We ran DFT (r2SCAN) on amorphous Co72Nb16Ge12 (remark: a learned potential made the glass) and found that its density is 8.864 g/cm³, its mean coordination is 12.4, its mean bond length is 2.594 Å and its formation energy is 0.0385 eV/atom. We ran r2SCAN+rVV10 on amorphous (ZrO2)0.671(Al2O3)0.22(TiO2)0.11 (remark: a learned potential made the glass) and found that its density is 4.672 g/cm³, its Young's modulus is 144 GPa, its mean coordination of the cations is 5.77, its mean bond length is 2.027 Å and its formation energy is -3.48 eV/atom. When amorphous Si12Te80Se8 (at.%) is calculated with r2SCAN+rVV10 (remark: a learned potential made the glass), the density is 5.177 g/cm³, the Young's modulus is 18.7 GPa, the mean coordination is 2.37, the mean bond length is 2.679 Å and the formation energy is 0.0401 eV/atom. When amorphous ZrO2–Al2O3–La2O3 (92.5 mol% ZrO2, 4.3 mol% Al2O3, 3.2 mol% La2O3) is calculated with r2SCAN+rVV10 (remark: a learned potential made the glass), the density is 5.505 g/cm³, the Young's modulus is 139 GPa, the mean coordination of the cations is 6.54, the mean bond length is 2.145 Å and the formation energy is -3.65 eV/atom. When amorphous Ge10Si37Te53 (at.%) is calculated with r2SCAN+rVV10 (remark: a learned potential made the glass), the density is 4.357 g/cm³, the Young's modulus is 24.8 GPa, the mean coordination is 2.94, the mean bond length is 2.533 Å and the formation energy is 0.0507 eV/atom. When amorphous (HfO2)0.559(SiO2)0.324(Nb2O5)0.061(La2O3)0.056 is calculated with r2SCAN+rVV10 (remark: a learned potential made the glass), the density is 6.209 g/cm³, the Young's modulus is 93.6 GPa, the mean coordination of the cations is 5.48, the mean bond length is 2.035 Å and the formation energy is -3.38 eV/atom. We ran r2SCAN+rVV10 on amorphous Hf64Mg30Al6 oxide (remark: a learned potential made the glass) and found that its density is 7.758 g/cm³, its Young's modulus is 143 GPa, its mean coordination of the cations is 5.77, its mean bond length is 2.073 Å and its formation energy is -3.51 eV/atom. We ran r2SCAN+rVV10 on amorphous (SiO2)0.764(CaO)0.188(P2O5)0.047 (remark: a learned potential made the glass) and found that its density is 2.444 g/cm³, its Young's modulus is 62.2 GPa, its mean coordination of the cations is 4.33, its mean bond length is 1.794 Å and its formation energy is -2.99 eV/atom. When amorphous Hf69Nb31 oxide is calculated with r2SCAN+rVV10 (remark: a learned potential made the glass), the density is 7.781 g/cm³, the Young's modulus is 131 GPa, the mean coordination of the cations is 6.30, the mean bond length is 2.074 Å and the formation energy is -3.42 eV/atom. When amorphous Zn66Si18Ga16 oxide is calculated with r2SCAN+rVV10 (remark: a learned potential made the glass), the density is 4.814 g/cm³, the Young's modulus is 93.1 GPa, the mean coordination of the cations is 4.21, the mean bond length is 1.907 Å and the formation energy is -1.98 eV/atom. We ran r2SCAN+rVV10 on amorphous (SnO2)0.764(Al2O3)0.124(ZnO)0.112 (remark: a learned potential made the glass) and found that its density is 5.923 g/cm³, its Young's modulus is 135 GPa, its mean coordination of the cations is 5.52, its mean bond length is 2.014 Å and its formation energy is -2.02 eV/atom. We ran r2SCAN+rVV10 on amorphous (ZnO)0.437(SnO2)0.414(Al2O3)0.149 (remark: a learned potential made the glass) and found that its density is 5.453 g/cm³, its Young's modulus is 119 GPa, its mean coordination of the cations is 4.89, its mean bond length is 1.975 Å and its formation energy is -2.07 eV/atom. When amorphous Co40Fe40Nb20 is calculated with DFT (r2SCAN) (remark: a learned potential made the glass), the density is 8.415 g/cm³, the mean coordination is 12.7, the mean bond length is 2.640 Å and the formation energy is 0.0846 eV/atom. When Sn0.37Zn0.33Si0.3O1.67 glass is calculated with r2SCAN+rVV10 (remark: a learned potential made the glass), the density is 4.855 g/cm³, the Young's modulus is 89.2 GPa, the mean coordination of the cations is 4.70, the mean bond length is 1.926 Å and the formation energy is -2.08 eV/atom. We ran DFT (r2SCAN) on Ni79Mo14B7 glass (at.%) (remark: a learned potential made the glass) and found that its density is 9.151 g/cm³, its mean coordination is 12.2, its mean bond length is 2.484 Å and its formation energy is 0.0708 eV/atom. We ran r2SCAN+rVV10 on amorphous (SiO2)0.734(Al2O3)0.184(Y2O3)0.082 (remark: a learned potential made the glass) and found that its density is 2.802 g/cm³, its Young's modulus is 80.2 GPa, its mean coordination of the cations is 4.41, its mean bond length is 1.800 Å and its formation energy is -3.13 eV/atom.